DFT results

| formula | system | theory | remark | Arrhenius activation energy for desorption of the gaseous product at 250 °C [eV] | log₁₀ of the Arrhenius prefactor for desorption of the gaseous reaction product, in s⁻¹, at 250 °C | log10 of the desorption rate constant of the gaseous product in s⁻¹ at 250 °C |
|---|---|---|---|---|---|---|
| OH-terminated monoclinic HfO2(-111) (2.3 terminal and 2.3 bridging OH nm⁻²) | reaction O-H* + MoCl5 → O-MoCl4* + HCl (with that O pulled off the surface), lateral cell area 1.31 nm², under 10 Pa of gas | transition-state theory on r2SCAN+rVV10 | not checked against measurements; other bonds change too; with estimated vibrations | 0.40 | 15.2 | 11.3 |